DFT results

* uncovered Cu(111) substrate, one impact of a neutral 25 eV Kr atom, incident along the normal, aimed at a point 0.1 Å from the highest Cu atom, on a line that passes 0.10 Å from Cu at the top and 1.36 Å from Cu 2.1 Å below the top, slab at 0 K, depths below the host's highest atom, negative above it: r²SCAN molecular dynamics (remark: one trajectory, not a mean) projectile kinetic energy Ek at time 78 fs 0.13 eV, projectile kinetic energy Ek at time 121.3 fs 0.45 eV, projectile kinetic energy Ek at time 206.9 fs 0.73 eV, projectile kinetic energy Ek at time 331.8 fs 0.75 eV, projectile kinetic energy Ek at time 459 fs 0.64 eV, projectile kinetic energy Ek at time 542.7 fs 0.57 eV
* uncovered Ru(0001) substrate, one impact of a neutral 75 eV Ar atom, incident along the normal, on a line that passes 0.77 Å from Ru at the top and 1.30 Å from Ru 2.0 Å below the top, slab at 0 K, depths below the host's highest atom, negative above it: r²SCAN molecular dynamics (remark: one trajectory, not a mean) projectile kinetic energy Ek at time 19.6 fs 26.92 eV, projectile kinetic energy Ek at time 25 fs 26.92 eV, projectile kinetic energy Ek at time 42.8 fs 12.13 eV, projectile kinetic energy Ek at time 59.3 fs 14.35 eV, projectile kinetic energy Ek at time 74.7 fs 15.08 eV, projectile kinetic energy Ek at time 89.9 fs 15.06 eV
* initially bare monoclinic HfO2(-111), after adding 5.3 HF per nm², one impact of a neutral 25 eV Ar atom, incident along the normal, on a line that passes 1.68 Å from H 0.8 Å below the top and 1.51 Å from O 1.7 Å below the top, slab at 0 K, depths below the host's highest atom, negative above it: r²SCAN molecular dynamics (remark: the total energy wasn't well conserved; one trajectory, not a mean) projectile kinetic energy Ek at time 1.2 fs 25.04 eV, projectile kinetic energy Ek at time 7.1 fs 25.06 eV, projectile kinetic energy Ek at time 13 fs 24.88 eV, projectile kinetic energy Ek at time 18.9 fs 23.51 eV, projectile kinetic energy Ek at time 26.2 fs 13.70 eV, projectile kinetic energy Ek at time 31.7 fs 0.55 eV
* rearranged form of bare β-Si3N4(0001), one impact of a neutral 50 eV Ar atom, incident at 75° from the normal, on a line that passes 1.55 Å from N 0.5 Å below the top and 1.64 Å from Si 0.9 Å below the top, slab at 0 K, depths below the host's highest atom, negative above it: r²SCAN molecular dynamics (remark: one trajectory, not a mean) projectile kinetic energy Ek at time 25.9 fs 50.03 eV, projectile kinetic energy Ek at time 30.1 fs 50.03 eV, projectile kinetic energy Ek at time 52 fs 43.51 eV, projectile kinetic energy Ek at time 74 fs 39.31 eV, projectile kinetic energy Ek at time 97.4 fs 40.49 eV, projectile kinetic energy Ek at time 125.3 fs 40.60 eV
* bare TiN(100) slab, one impact of a neutral 25 eV Cl atom, incident along the normal, aimed at a point 0.1 Å from the highest Ti atom, on a line that passes 0.10 Å from Ti 0.2 Å below the top and 0.10 Å from N 2.2 Å below the top, slab at 0 K, depths below the host's highest atom, negative above it: r²SCAN molecular dynamics (remark: one trajectory, not a mean) projectile kinetic energy Ek at time 0.7 fs 27.80 eV, projectile kinetic energy Ek at time 5.8 fs 28.39 eV, projectile kinetic energy Ek at time 10.9 fs 28.37 eV, projectile kinetic energy Ek at time 16.2 fs 19.91 eV, projectile kinetic energy Ek at time 20.3 fs 2.55 eV, projectile kinetic energy Ek at time 31.9 fs 3.86 eV
* silicon (111) capped with CH3, one group per top silicon atom, one impact of a neutral 50 eV Ar atom, incident along the normal, on a line that passes 1.03 Å from H 2.3 Å above the top and 1.30 Å from H 2.3 Å above the top, slab at 0 K, depths below the host's highest atom, negative above it: r²SCAN molecular dynamics (remark: one trajectory, not a mean) projectile kinetic energy Ek at time 27.5 fs 35.67 eV, projectile kinetic energy Ek at time 32.2 fs 32.35 eV, projectile kinetic energy Ek at time 54.1 fs 26.70 eV, projectile kinetic energy Ek at time 62.1 fs 10.76 eV, projectile kinetic energy Ek at time 88.6 fs 2.51 eV, projectile kinetic energy Ek at time 187.4 fs 1.47 eV